{"compound": "La₁₀In₃Sb₃", "space_group": "P6̄2m", "system": "neutral native In interstitial (Inᵢ), 32-atom cell, from the pure elements", "method": "DFT-LDA", "remark": "doubtful: it includes the strain energy of another functional's geometry", "formation energy E_f [eV]": -1.45}
{"compound": "ordered Si₀.₅Sn₀.₅", "space_group": "Fmmm", "system": "neutral Li in an interstitial position (Liᵢ), 48-atom cell, Si-rich", "method": "optB86b-vdW", "remark": "doubtful: it includes the strain energy of another functional's geometry", "formation energy E_f [eV]": -0.37}
{"compound": "Mg2Sc3Ag", "space_group": "P4/mmm", "system": "neutral H interstitial, 24-atom cell, from the pure elements", "method": "OFR2", "remark": "doubtful: it includes the strain energy of another functional's geometry", "formation energy E_f [eV]": -0.39}
{"compound": "MnAu₂Ga", "space_group": "Pmmm", "system": "neutral Au vacancy (VAu) (site 2 of 2), 32-atom cell, from the pure elements", "method": "PET-OMat-S (machine-learned potential)", "formation energy E_f [eV]": 0.53}
{"compound": "LaRhSiN", "space_group": "P4/nmm", "system": "neutral La-on-Rh antisite, 32-atom cell, from the pure elements", "method": "r2SCAN+D3(BJ)-ATM", "formation energy E_f [eV]": 5.93}
{"compound": "Rb₂ZnPo₂", "space_group": "Ibam", "system": "neutral Po vacancy (VPo), 30-atom cell, from the pure elements", "method": "GGA-PBEsol", "formation energy E_f [eV]": 2.13}
{"compound": "BiAsSe₃", "system": "neutral Se vacancy (VSe) (next to 3 Bi) in a sheet, 45-atom cell, from the pure elements", "method": "GGA-PBEsol", "remark": "doubtful", "formation energy E_f [eV]": 0.99}
{"compound": "TiPt₁₂In₃", "space_group": "P4/mmm", "system": "neutral Pt vacancy (VPt) (site 3 of 5), 32-atom cell, from the pure elements", "method": "MACE-MPA-0 (machine-learned potential)", "formation energy E_f [eV]": 1.15}
{"compound": "Sc14HfTi", "space_group": "Amm2", "system": "neutral Sc vacancy (site 7 of 7), 32-atom cell, from the pure elements", "method": "WC", "remark": "doubtful: it includes the strain energy of another functional's geometry", "formation energy E_f [eV]": 2.39}
{"compound": "Gd₂Si₂O₇", "space_group": "C2/m", "system": "neutral O vacancy (VO) (site 1 of 3), 33-atom cell, from the pure elements", "method": "GGA-PBEsol", "formation energy E_f [eV]": 5.79}
{"compound": "La₂Pt₃NiSi₄", "space_group": "P4̄m2", "system": "neutral Pt antisite on the La site (PtLa), 30-atom cell, from the pure elements", "method": "PET-OMAD-S (machine-learned potential)", "formation energy E_f [eV]": 3.32}
{"compound": "Ta2Mo5", "space_group": "R-3m", "system": "neutral Mo vacancy (next to 10 Mo and 4 Ta), 28-atom cell, Ta-rich", "method": "r2SCAN+SOC", "formation energy E_f [eV]": 3.60}
{"compound": "LiCaCl₃", "space_group": "R3c", "system": "neutral Ca vacancy (VCa), 40-atom cell, from the pure elements", "method": "DFT-LDA", "remark": "doubtful: it includes the strain energy of another functional's geometry", "formation energy E_f [eV]": 10.25}
{"compound": "InGaNAs", "space_group": "Cm", "system": "neutral O in an interstitial position (Oᵢ), 32-atom cell, from the pure elements", "method": "WC", "remark": "doubtful: it includes the strain energy of another functional's geometry", "formation energy E_f [eV]": -1.39}
{"compound": "UBiTe", "space_group": "P4/nmm", "system": "neutral U vacancy (VU), 24-atom cell, from the pure elements", "method": "GGA-PBEsol", "formation energy E_f [eV]": 0.61}
{"compound": "Hf4TiS10", "space_group": "P-3m1", "system": "neutral Hf vacancy (site 1 of 2), 45-atom cell, from the pure elements", "method": "MACE-MPA-0+D3(BJ) (machine-learned potential)", "formation energy E_f [eV]": 6.91}
{"compound": "Bi₂Te₃", "system": "neutral Bi vacancy (VBi) (6-fold site) in a sheet, 30-atom cell, Bi-rich", "method": "r²SCAN", "remark": "doubtful", "formation energy E_f [eV]": 2.41}
{"compound": "montebrasite (LiHAlPO₅)", "system": "neutral Li antisite on the Al site (LiAl) (site 1 of 2), 36-atom cell, from the pure elements", "method": "GGA-PBEsol", "formation energy E_f [eV]": 7.71}
{"compound": "Mg₆In₂Ga", "space_group": "P6̄2m", "system": "neutral Mg vacancy (VMg) (13-fold site), 27-atom cell, from the pure elements", "method": "GGA-PBEsol", "remark": "doubtful", "formation energy E_f [eV]": 0.82}
{"compound": "CsLaIn₂Br₆", "space_group": "R3", "system": "neutral native Cs interstitial (Csᵢ), 30-atom cell, from the pure elements", "method": "MS1", "remark": "doubtful: it includes the strain energy of another functional's geometry", "formation energy E_f [eV]": -0.30}
{"compound": "RuPdGa2", "space_group": "Fm-3m", "system": "neutral Ga-on-Pd antisite, 32-atom cell, from the pure elements", "method": "MS0", "remark": "doubtful: it includes the strain energy of another functional's geometry", "formation energy E_f [eV]": 2.61}
{"compound": "BaHfAs₂", "space_group": "P6₃/mmc", "system": "neutral Ba vacancy (VBa), 32-atom cell, from the pure elements", "method": "r2SCAN+D3(BJ)+SOC", "remark": "doubtful: it includes the strain energy of another functional's geometry", "formation energy E_f [eV]": 4.02}
{"compound": "CaAgBi", "space_group": "Cmc2₁", "system": "neutral Cu in an interstitial position (Cuᵢ), 24-atom cell, from the pure elements", "method": "PET-OMAD-S (machine-learned potential)", "formation energy E_f [eV]": 1.01}
{"compound": "AgSn2TeSe3", "space_group": "R-3m", "system": "neutral Ar interstitial, 28-atom cell, from the pure elements", "method": "GGA-PBEsol", "remark": "doubtful: a reported test of magnetic order or of stability may not show what is said of it", "formation energy E_f [eV]": 0.58}
{"compound": "Pt₂BiTe₃", "space_group": "P3̄m1", "system": "neutral Te antisite on the Bi site (TeBi), 36-atom cell, from the pure elements", "method": "r2SCAN+SOC", "formation energy E_f [eV]": -0.11}
{"compound": "Sr₂Pd₅P₂", "space_group": "P4/mmm", "system": "neutral Sr vacancy (VSr) (12-fold site), 36-atom cell, from the pure elements", "method": "r²SCAN", "formation energy E_f [eV]": 3.21}
{"compound": "TiNiSi₄", "space_group": "C2/m", "system": "neutral Ti vacancy (VTi), 36-atom cell, from the pure elements", "method": "GGA-PBEsol", "formation energy E_f [eV]": 2.97}
{"compound": "half-Heusler ZrIrAs", "system": "neutral As antisite on the Zr site (AsZr), 48-atom cell, from the pure elements", "method": "DFT-LDA", "remark": "doubtful: it includes the strain energy of another functional's geometry", "formation energy E_f [eV]": 2.54}
{"compound": "Li2CaThTe4", "space_group": "P2/m", "system": "neutral Li vacancy (site 1 of 2), 32-atom cell, from the pure elements", "method": "GGA-PBEsol", "formation energy E_f [eV]": 2.48}
{"compound": "ordered In₀.₅GaAl₀.₅O₃", "space_group": "R3̄", "system": "neutral native Al interstitial (Alᵢ), 40-atom cell, from the pure elements", "method": "DFT-LDA", "remark": "doubtful: it includes the strain energy of another functional's geometry", "formation energy E_f [eV]": -0.19}
{"compound": "Mn₇Fe", "space_group": "Fm3̄m", "system": "neutral Fe vacancy (VFe), 32-atom cell, Mn-rich", "method": "DFT-LDA", "remark": "doubtful", "formation energy E_f [eV]": 2.65}
{"compound": "Hf₂Ti₂Al₃", "space_group": "Cmmm", "system": "neutral Al antisite on the Ti site (AlTi), 28-atom cell, from the pure elements", "method": "PET-OMat-S (machine-learned potential)", "formation energy E_f [eV]": 0.38}